First-principles data

tetragonal PdAl<sub>5</sub> (I4/mcm), neutral missing aluminum atom (10-fold site), periodic cell with 48 atoms; DFT (r2SCAN); D(E) averaged from about 0.4 eV below to about 0.4 eV above E<sub>F</sub> 0.283 states/eV per atom
rhombohedral Ca<sub>3</sub>PtNi<sub>8</sub> (R-3m), substitutional strontium on the calcium site (20-fold site), 1 out of 9; DFT (PBEsol) (remark: doubtful: it relaxed to a cell whose proportions differ from the given one's by over 8%); D(E) averaged from about 0.4 eV below to about 0.4 eV above E<sub>F</sub> 1.088 states/eV per atom; spin polarization near E<sub>F</sub> -25.85 %; net magnetic moment of the simulation cell (spin only) 7.118 μB; maximum local spin moment 0.380 μB
Y3Sc3RhPbSi (P-6); DFT (r2SCAN); V/N 24.0 Å³/atom
orthorhombic Cs<sub>3</sub>ReO<sub>5</sub> (Cmcm), neutral missing oxygen atom (site 2 of 3), 36-atom host supercell, chemical potentials taken from the elemental phases; DFT (r2SCAN); energy of formation 3.39 eV
orthorhombic HfTi<sub>2</sub>GeO<sub>8</sub> (010) (Immm), slab thickness = 9.7 Å; hybrid DFT (HSE06); theoretical minimum direct band gap 3.105 eV
monoclinic Ga<sub>6</sub>N<sub>5</sub>As (Cm), neutral oxygen interstitial, periodic cell with 24 atoms; HSE03; D(E) averaged from about 0.4 eV below to about 0.4 eV above E<sub>F</sub> 0.019 states/eV per atom
In<sub>6</sub>GaBi<sub>2</sub>, (001)-cut slab, thickness ≈ 8 Å, indices referred to the ordered cell, Sn substituted for the outermost In; DFT (PBEsol) (remark: doubtful); D(E) averaged from about 0.2 eV below to about 0.2 eV above E<sub>F</sub> 0.588 states/eV per atom
orthorhombic AgHS (Aem2), isolated sheet, 2 layers thick; rev-vdW-DF2; harmonic mean of the directional hole effective masses 0.404 mₑ
rhombohedral PtPdNi<sub>2</sub> (R-3m); SevenNet-0 (machine-learned potential); formation energy per atom 0.02 eV/atom
FeCu4S4 (I-42m), Sn substituting for Fe, 1 in 4; DFT (r2SCAN); a-axis length 5.365 Å; cell length c 10.71 Å; average bond length at the dopant site (4 nearest neighbors) 2.449 Å; volume change per atom 2.893 %
WMoSi2C4 (P3m1); r2SCAN+SOC (remark: doubtful: it includes the strain energy of another functional's geometry); formation energy per atom 0.13 eV/atom
ZrPd4Al3 (R-3m), Hf substituting for Zr, 1 in 4; DFT (r2SCAN); a-axis length 4.391 Å; cell length c 22.18 Å; average bond length at the dopant site (14 nearest neighbors) 2.944 Å; volume change per atom -0.909 %